Calculated properties

DFT-r2SCAN gives aluminum orthoniobate (AlNbO₄) (space group No. 13) an a of 4.541 Å, a b lattice parameter of 5.450 Å and a unit-cell parameter c of 4.867 Å.
HISS gives In₆SSe₈ (space group No. 8) a computed widest band gap in the vicinity of the Fermi level of 1.456 eV and a computed electronic gap between occupied and empty levels of 1.456 eV.
r²SCAN+rVV10 predicts that SnPt₆Co (space group No. 123) has a density of states within about 0.4 eV of the Fermi energy of 0.674 states/eV per atom and a largest atomic spin magnetic moment of 2.428 Bohr magnetons.
DFT-PBEsol gives MnAuCs₂Br₆ (space group No. 139) a direction-averaged hole mass mh (harmonic mean) of 0.256 m_e, a Hill shear modulus of 7.64 GPa, an isotropic Young's modulus in the Voigt–Reuss–Hill (VRH) scheme of 19.52 GPa, a second-order elastic constant C11 of 22.55 GPa, a second-order elastic constant C12 of 13.61 GPa and a second-order elastic constant C13 of 5.37 GPa.
N12 gives Cu substituting for Nb in NbO (space group Pm-3m) (1 in 12) a density of states within about 0.4 eV of the Fermi energy of 0.422 states/eV per atom.
MEAM (force field) gives the (1 1 0) surface of Ni₂Fe₃Mn (space group No. 99) (4.0 Å thin film) an E_surf of 1.89 J m⁻².
DFT-HSE06 gives the (0 0 1) surface of Al₂Pt₈Rh (space group No. 12) (17.7 Å thin film) (remark: doubtful: it includes the strain energy of another functional's geometry) an E_surf of 1.90 J m⁻².
DFT-r2SCAN predicts that Al₂Cu₄Ni (space group No. 8) has a density of states within about 0.2 eV of the Fermi energy of 0.315 states/eV per atom.
DFT-HSE06 predicts that CdRb₂SbH (space group No. 11) has a computed widest band gap in the vicinity of the Fermi level of 2.041 eV and a computed electronic gap between occupied and empty levels of 2.041 eV.
SOGGA gives the (1 0 0) surface of AlCuPt₂ (space group No. 139) (6.0 Å thin film) an E_vac − EF of 4.97 eV.
HSEsol predicts that the (100) surface of In5PAs3Sb (space group Imm2) (8.7 Å film) has an electron affinity of 3.90 eV.
B3LYP predicts that neutral V_Pd in PdNa₂H₄ (space group No. 139) (simulation box of 28 atoms) has a computed widest band gap in the vicinity of the Fermi level of 3.160 eV and a computed electronic gap between occupied and empty levels of 3.160 eV.
DFT-HSE06 gives the (1 0 0) surface of Al₂PdFe₂B₂ (space group No. 65) (7.2 Å thin film) an E_vac − EF of 4.32 eV.
DFT-r2SCAN predicts that UOS (space group P4/nmm) has a magnetic moment per atom of 0.67 Bohr magnetons per atom.
DFT-PBEsol gives Li₃PS₂O₂ (space group No. 42) (remark: doubtful) a direction-averaged hole mass mh (harmonic mean) of 1.207 m_e.
MS0 predicts that the (1 1 0) surface of tantalum(III) nitride (TaN) (space group No. 109) (13.3 Å thin film) has an electron affinity of 2.62 eV.
r²SCAN+SOC gives Zn_Ga (4-fold site) in Ga₃Pt₄Sr₂Si (space group No. 21) (1/9 substitution) a density of states within about 0.4 eV of the Fermi energy of 0.411 states/eV per atom.
DFT-r2SCAN gives Be_Cu (site 2 of 2) in enargite-type Cu₃SbS₄ (1/12 substitution) an a of 7.520 Å, a b lattice parameter of 6.492 Å, a unit-cell parameter c of 6.294 Å, an average nearest-neighbor distance at the 4-coordinate dopant site of 2.144 Å and a relative variation of the volume per atom of -0.775 %.
optPBE-vdW gives neutral V_N in ThRaN₂ (space group No. 194) (simulation box of 32 atoms) a computed electronic gap between occupied and empty levels of 0.000 eV.
DFT-PBEsol gives the (1 0 1) surface of Ga₄Ta₂Sc (space group No. 139) (12.6 Å thin film) an E_surf of 1.78 J m⁻².
r²SCAN+D3(BJ) gives As_S (site 2 of 7) in Sn₃TiS₇Te (space group No. 156) (1/21 substitution) a density of states within about 0.4 eV of the Fermi energy of 0.294 states/eV per atom.
DFT-HSE06 predicts that neutral Cd_Zn (site 1 of 2) in Zn₂CdMgTe₄ (space group No. 82) (40-atom supercell, elemental reference states) (remark: doubtful: it includes the strain energy of another functional's geometry) has an E_f of 0.09 eV.
DFT (LDA) predicts that a 2D slab of SnHf₃S₈ (space group No. 10) (thickness of 2 layers) has a CBM effective mass of 0.28 m_e.
DFT-r2SCAN predicts that Ba substituting for La (next to 2 Ge and 1 In) in La4InGe (space group P21/m) (1 in 16) has an a of 6.084 Å, a b lattice parameter of 7.171 Å, a unit-cell parameter c of 9.052 Å, an average nearest-neighbor distance at the 3-coordinate dopant site of 3.300 Å and a relative variation of the volume per atom of 1.842 %.
N12 gives neutral Hfᵢ in Hf₂InCuO₆ (space group No. 146) (simulation box of 70 atoms) a computed widest band gap in the vicinity of the Fermi level of 1.194 eV and a computed electronic gap between occupied and empty levels of 1.194 eV.
DFT-PBEsol predicts that Te_Cl (site 2 of 2) in Ag₄Cl₃Br (space group No. 121) (1/12 substitution) (remark: doubtful) has a net spin magnetization integrated over the cell of 0.333 Bohr magnetons and a largest atomic spin magnetic moment of 0.080 Bohr magnetons.
PET-MAD-S 1.6 (machine-learned potential) gives the (0 0 1) surface of SrGeSe₃ (space group No. 12) (14.1 Å thin film) an E_surf of 0.20 J m⁻².
DFT-r2SCAN predicts that neutral V_Zr (site 3 of 8) in Zr₈C₃N₅ (space group No. 8) (simulation box of 48 atoms) has a density of states within about 0.4 eV of the Fermi energy of 0.211 states/eV per atom.
DFT (LDA) predicts that the (112̄0) surface of Cu₂BaSi (space group No. 194) (10.3 Å thin film) (remark: doubtful: it includes the strain energy of another functional's geometry) has an E_surf of 1.28 J m⁻².
PET-MAD-S 1.6 (machine-learned potential) gives LaYAl2 (space group P4/mmm) (remark: without LO-TO splitting) a top zone-centre optical mode of 219 cm⁻¹.
DFT-r2SCAN gives the (1 1 0) surface of CuPdHf (space group No. 123) (7.1 Å thin film) an average nearest-neighbor distance ⟨dNN⟩ of 2.674 Å, a film thickness measured between the outermost atomic centers of 4.765 Å and a minimum nearest-neighbour distance of 2.630 Å.
mTASK predicts that Pb_Pd (13-fold site) in Sn₂Pd₆Te (space group No. 189) (1/18 substitution) has a density of states within about 0.4 eV of the Fermi energy of 0.380 states/eV per atom.